Simulation summary

bare W(110) surface, surface W atom (bonded to 10 W, and to Cl of the adsorbate; level with the adsorbate-free surface's top heavy atom; one of 3 alike) beside the adsorbed product of the step AlCl3 → AlCl2* + Cl*, coverage 0.88 per nm² by RPBE ΔSCF on r2SCAN+rVV10 geometries (remark: its lab check passed, but had no case like this; the product may have lower forms) → W 4f7/2 core-level binding energy relative to E$_{F}$ (calibrated against one experimental peak) 31.24 eV, W 4f7/2 core-level shift with respect to the substrate line -0.15 eV
amorphous multicomponent oxide with In, Ga and Zn cations in a mole ratio of 5:1:3, O atom (bonded to 4 In and 1 Zn at 2.17 to 2.51 Å), defect-free, quenched sample 5 by HSE06 on r2SCAN geometries (remark: such values missed their lab check; a learned potential made the glass; the sign means little, as η is near 1) → C_Q(¹⁷O) -1.65 MHz
CuAl$_{2}$ (I4/mcm), interstitial O paired with Si substituting for Cu, θ phase structure, 96-site supercell, 3.82 Å apart, sharing 1 host neighbour, O beside 4 Al by r2SCAN (remark: not checked against measurements; the lone Si has another site of nearly the same energy) → pair binding energy (positive when binding is favorable) -0.061 eV
ordinary Si-Si bond with an additional fluorine atom close to the interface between SiO$_{2}$ and Si$_{0.5}$Ge$_{0.5}$(001) coherently strained to Si, 1.6 Å into the Si0.5Ge0.5 from interface 1 by r2SCAN (remark: one site in one model; its depth differs with its charge; not checked against measurements) → E$_{b}$ vs. free F atom (E$_{F}$ = E$_{v}$ + E$_{g}$/2 in Si$_{0.5}$Ge$_{0.5}$, > 0 if bound) 4.00 eV, binding energy relative to an isolated F atom with the Fermi level at the conduction band minimum of Si$_{0.5}$Ge$_{0.5}$ (positive = bound) 4.21 eV
Ge(100)-(2×1), with one SH and one H on each dimer, and every SH on the same side of the row, C atom (in C2H6Al; bonded to 3 H and Al; one of 2 alike) of the adsorbed product of the step S-H* + AlMe3 → S-AlMe2* + CH4, coverage 0.78 per nm² by r2SCAN ΔSCF on r2SCAN+rVV10 geometries (remark: not checked against measurements; the product may have lower forms) → C 1s photoelectron binding-energy shift ΔE$_{b}$, taking C bonded to 3 H and Al in gaseous (CH3)3Al as zero -1.35 eV, C 1s XPS binding energy shift due to initial-state effects, relative to C attached to 3 H and Al in trimethylaluminum (TMA) vapor 0.06 eV, C 1s CLS final-state contribution (ref. C bonded to 3 H and Al, gaseous TMA) -1.41 eV
Si(111), with one F on each top Si atom, etch step (*Si)SiF3 + Br(g) → *Si• + SiBrF3(g) (Br• breaking the last Si-Si back bond; once the site has reacted with 2 F2), 1.15 nm² cell by r2SCAN+rVV10 (remark: this method missed its lab check on barriers; an adsorbed atom starts beneath the surface; semilocal DFT tends to lower or remove radicals' barriers; without the halogen atom's spin-orbit coupling) → transition state energy with respect to the separated reactants 0.14 eV
reactant complex of the gas-phase abstraction Rh(EtCp)(chd) + Br → Rh(cyclo[CH2CHCHCHCHCH])(EtCp) + HBr, doublet; chd: 1,3-cyclohexadiene by ωB97X-D3(BJ) → C-H internuclear distance for the bond broken in going from reactants to products 1.10 Å, Mayer bond order of the reaction's scissile C–H bond 0.91, Br-H internuclear distance for the bond formed in going from reactants to products 2.66 Å, MBO(Br–H) for the bond formed during the reaction 0.00
reaction Ir(C2H4)2(acac)(g) + 7/2 O2(g) → Ir(s) + 9 CO(g) + 15/2 H2(g), acac: acetylacetonate by ωB97M(2) with measured sublimation enthalpies (remark: the same calculation in ωB97M-V missed its lab check) → enthalpy change of the reaction at 298 K -6.82 eV
α-cristobalite SiO$_{2}$(101) surface with 4.9 single silanol groups per nm², band of the antisymmetric W-F stretch of F bonded to W (the lower in wavenumber of 2 such; one mode per cell) at the reacting site after the step O-SiMe3* + WF6 → O-WF5* + SiMe3F (earlier: SiMe3(NMe2) binds at O-H and loses NMe2 as HNMe2), 1.6 nm² cell by rev-vdW-DF2 (remark: the product may have lower forms) → mean length of the bonds involved in the stretch 1.889 Å
HfO$_{2}$ on InGa$_{3}$Zn$_{2}$O$_{8}$ (both amorphous), In atom (bonded to 6 O at 2.05 to 2.35 Å; 3.6 Å from the defect's centre; 2.4 Å into the amorphous InGa3Zn2O8 from the interface) at an O vacancy with added 2 H (charge +4; 1.0 Å into the amorphous HfO2 from the interface) in a stack by HSE06 ΔSCF (remark: atoms' shifts narrowly missed their lab check; one small model of the interface; includes a wider rearrangement of the stack; the passivant doesn't stay bonded at the defect) → change in the same atom's In 3d binding energy on introducing the defect 0.53 eV
zinc-blende CdTe (F-43m), $\mathrm{As_{Te}}$-$\mathrm{P_{Te}}$ complex, charge +2, atom: P with 1 As at 2.34 Å and 3 Cd at 2.50 to 2.60 Å, part of the defect by HSE06 ΔSCF on r2SCAN geometries (remark: such values missed their lab check, which had only other elements) → P 2p XPS chemical shift vs. P on the Te site (q = -1) 1.63 eV
OsAl (Pm-3m), $\mathrm{W_{Os}}$ center, rich limits set by the pure elements or spontaneous vacancies, ignoring other compounds by optB86b-vdW on r2SCAN geometries (remark: not checked against measurements; may not be converged with the cell's size) → defect formation energy of dissolved W, Os-rich chemical potentials, bulk W reference 1.10 eV, defect formation energy of dissolved W, Al-rich chemical potentials, bulk W reference 0.37 eV
O_i near the a-Al$_{2}$O$_{3}$/a-InGaZn$_{4}$O$_{7}$ interface, 4.4 Å into the amorphous Al2O3 from interface 1, bonded to 3 Al at charge +2, bonded to 4 Al at charge -2 by HSE06 (remark: one site in one model; a metastable level; the glass itself may hold the carrier; this method missed its lab check) → trap energy E$_{T}$ − E$_{V}$ for the -1/-2 transition, with respect to the a-InGaZn$_{4}$O$_{7}$ valence band 0.82 eV, energy from the -1/-2 transition level up to the amorphous InGaZn$_{4}$O$_{7}$ CBM 1.66 eV, trap energy E$_{T}$ − E$_{V}$ for the -1/-2 transition, with respect to the a-Al$_{2}$O$_{3}$ valence band 0.79 eV, energy from the -1/-2 transition level up to the amorphous Al$_{2}$O$_{3}$ CBM 4.65 eV
zircon (ZrSiO$_{4}$), $\mathrm{N_{O}}$-$\mathrm{V_{O}}$ complex, charge 0, spin 1/2, about Cs symmetry, nucleus: Zr with 6 O at 2.07 to 2.27 Å and 1 N at 2.12 Å, 3.06 Å from the atom with the most spin by DD-PBE0 on HSE06 geometries (remark: this charge is never the stable one; the isotropic part lacks core polarization) → ⁹¹Zr anisotropic hyperfine coupling constant b (A∥ = a + 2b) -2.05 MHz
the second transition state in the aqueous cleavage of the Si-N bond of Si(CH2SiH3)(OH)2-NHSiH3 (a cluster model of SiCN) by HF with HCl, 3 further explicit waters, etchant at 1 mol/L, its parts already together, associative path; at this point: Si-N breaks by ωB97M-V/SMD//B3LYP-D4 → WBI of the Si–N bond to the leaving group 0.17, IAO partial charge of the central Si 1.84 e, q$_{IAO}$(leaving N) -0.99 e
initially clean monoclinic WO$_{3}$(001) with 0.9 × 10¹⁴ O atoms per cm² replaced, each by 2 Br atoms, 1.08 nm² cell by r2SCAN+rVV10 → valence band maximum of the slab's upper half relative to vacuum -7.36 eV, lowest unoccupied eigenvalue of the upper half of the slab, aligned to the vacuum level -6.68 eV
cubic zinc-blende GaN with 6.25% of the cations substituted by Mg and 2.08% by Mo, stress-free, one quasi-random Ga44Mg3MoN48 cell by HSE06 on r2SCAN+rVV10 geometries (remark: not checked against measurements) → valence band top measured from that of the wurtzite phase, using anion alignment -0.09 eV, conduction band edge position relative to the wurtzite conduction band edge, aligned at the anions 0.21 eV
transition state for F diffusion into the Si-terminated tetragonal MoSi$_{2}$(112) surface, the most weakly bound atom of an adsorbed layer of 9.7 F atoms/nm² (8 per cell), with the others left on the surface, between its most stable site on the surface and that up to 2.15 Å deep by rev-vdW-DF2 (remark: a whole plane shifted sideways, so it may depend on the slab's size) → greatest distance moved by a host atom under the combined influence of the cell's F atoms 1.40 Å, energy cost of the host-lattice distortion caused by all F atoms in the cell together 6.31 eV
Co(CH3CH(CH3)NCHCNCH(CH3)CH3)(iPr-dad) adsorbed on Co/Si-terminated CoSi2(110), iPr-dad: 1,4-diisopropyl-1,4-diazabutadiene by RPBE//rev-vdW-DF2 (remark: the same calculation in rev-vdW-DF2 missed its lab check) → E$_{form}$ using solid Co and CH$_{4}$, NH$_{3}$ and H$_{2}$ gases as references 19.58 eV
amorphous multicomponent oxide with In, Ga and Zn cations in a mole ratio of 1:2:1, Zn atom (bonded to 3 O; to 4 O without the defect; 1.91 Å from the defect) at an O vacancy (charge 0; the missing O was bonded to 1 In, 1 Ga and 1 Zn; nearest metals Ga at 1.7 Å, In at 1.8 Å, Zn at 1.9 Å, Ga at 3.7 Å and In at 4.0 Å) by LAK on r2SCAN geometries (remark: such values missed their lab check; a learned potential made the glass) → electric quadrupole interaction constant C_Q(⁶⁷Zn) -36.6 MHz
gaseous SbH2(OSiMe3), name: dihydrido(trimethylsiloxo)antimony by binary-encounter-Bethe (BEB) theory on Hartree-Fock orbitals with an ωB97M-V threshold (remark: not checked against measurements) → electron energy at the ionization cross section maximum 70 eV
WPt2 (Immm) by TASK (remark: not checked against measurements) → ρλ along the a axis at constant λ 5.14 ×10⁻¹⁶ Ω m², (ρ₀λ)_b, constant mean free path 11.0 ×10⁻¹⁶ Ω m², product of bulk resistivity and electron mean free path for current along c, with constant mean free path 19.5 ×10⁻¹⁶ Ω m², directionally averaged resistivity–mean free path product, constant-λ approximation 8.91 ×10⁻¹⁶ Ω m²
amorphous In-Ga-Zn oxide (In:Ga:Zn = 4:1:1), O atom (neighbours Ga at 1.88 Å (which has 4 O), In at 2.20 Å (5 O), In at 2.22 Å (6 O), In at 2.32 Å (6 O)), defect-free, quenched sample 7 by LAK ΔSCF on r2SCAN geometries (remark: not checked against measurements; a learned potential made the glass) → ΔBE(O 1s) relative to the O mean in the defect-free film 0.43 eV
polar orthorhombic (Pca21) Hf0.5Zr0.5O2 with Sc on 3.12% of the cation sites and H on 1.56% of the anion sites, stress-free, one quasi-random Zr16Hf15ScO63H cell by r2SCAN (remark: not checked against measurements) → mean optical dielectric constant 4.88